{"formula": "Hf3TiC4", "sg": "Pm-3m, no. 221", "xc": "r2SCAN", "DOS(E_F) (with SOC) [per eV per atom]": 0.12, "E_coh with spin-orbit coupling [eV atom⁻¹]": 7.66}
{"formula": "Hg3CdSe4", "sg": "I-42m, no. 121", "xc": "HSE06", "calculated smallest direct gap [eV]": 0.23, "calculated E_g^SOC [eV]": 0.11, "calculated direct band gap with SOC [eV]": 0.11}
{"formula": "Ag3Cl5F", "sg": "P-1, no. 2", "xc": "r²SCAN+rVV10", "average volume per atom [A^3/atom]": 23.1}
{"formula": "K2MnH9", "sg": "P-62m, no. 189", "xc": "r2SCAN", "energy above the convex hull [meV atom⁻¹]": 0.0, "cohesive energy (E_coh) [eV atom⁻¹]": 2.34, "mass density [g/cm3]": 1.80}
{"formula": "Y3Pt4", "sg": "R-3, no. 148", "xc": "r2SCAN", "shear modulus μ [GPa]": 33.3, "Young's modulus E [GPa]": 91.5, "ν": 0.38, "mass density [g/cm3]": 12.1, "hydrostatic bulk modulus [GPa]": 122, "universal anisotropy index A^U": 0.27}
{"formula": "Ba5LaSe6", "sg": "C2/m, no. 12", "xc": "r²SCAN+rVV10", "ħω_p [eV]": 2.29, "Fermi-surface rms average of v_F [×10⁵ m/s]": 5.26, "ρ_0 × λ [×10⁻¹⁶ Ω m²]": 50.8, "lowest Drude plasma frequency [eV]": 2.13, "maximum Drude plasma frequency [eV]": 2.51, "resistivity scaling figure of merit ρλ for the best axis [×10⁻¹⁶ Ω m²]": 42.8}
{"formula": "Ba6NiPtAu2", "sg": "R3", "xc": "r2SCAN", "number of electrons in occupied 5d states per Au atom": 9.9, "occupied Au 5d band centre relative to E_F [eV]": -4.70}
{"formula": "NaCdPuCl6", "sg": "P-31c, no. 163", "xc": "r²SCAN+rVV10", "Cd–Cl nearest-neighbor distance [Å]": 2.63, "Pu–Cl nearest-neighbor distance [Å]": 2.73, "Na–Cl nearest-neighbor distance [Å]": 2.80}
{"formula": "C10H4Cl4N2O2", "sg": "C2/c, no. 15", "xc": "r²SCAN+rVV10", "density-of-states mass of conduction electrons [m_e]": 6.5, "effective density of states in the conduction band at 300 K [cm⁻³]": 4.2e+20, "gap to the next-higher conduction band [eV]": 0.00, "effective hole mass [m_e]": 3.9, "hole density-of-states effective mass [m_e]": 7.4, "N_v at 300 K [cm⁻³]": 5.1e+20}
{"formula": "Ti2WIn", "sg": "P4/mmm", "xc": "r2SCAN", "heat of formation [eV atom⁻¹]": -0.22}
{"formula": "AgCrHfS4", "sg": "P2/m", "xc": "r2SCAN", "calculated smallest direct gap [eV]": 1.26, "calculated E_g^SOC [eV]": 1.17}
{"formula": "K3NaOs2O9", "sg": "P6_3/mmc, no. 194", "xc": "r2SCAN", "Weiss temperature [K]": 355}